When TaAu3Se3S (#160) is calculated with WC (remark: doubtful: it includes the strain energy of another functional's geometry), the Au3TaSe4–Au3TaS4 mixing energy (P-43m endmembers as reference) is -3.438 meV per atom.